Task: estimate the rev-vdW-DF2 result for 3-layer WS2 with AbA BcB CaC stacking (stacking order: bottom → top, anions: uppercase) (remark: not checked against measurements).
Answer: valence band maximum with respect to the top-surface vacuum level -5.485 eV and CBM vs. vacuum (top surface) -4.275 eV

Q: What does rev-vdW-DF2 give for a 5-layer stack of MoS2 in AbA CaC AcA BaB AbA stacking (stacking order: bottom → top, anions: uppercase) (remark: not checked against measurements)?
A: The valence band maximum with respect to the top-surface vacuum level is -5.483 eV and the CBM vs. vacuum (top surface) is -4.557 eV.